Computed values

PBE0-D3(BJ) predicts that the gas-phase reaction As(OH)2 → As(OH) + OH has an initial-state As-O bond length for the ligand that is lost of 1.795 Å, a total Mayer-Wiberg bond order to the leaving ligand of 0.90, a relaxed bond force constant k_relaxed for the bond that dissociates of 350 N/m, a Σq_Bader over the atoms of the leaving ligand, reactant state of -0.60 e and a vertical bond dissociation energy, electronic energy only of 351 kJ/mol.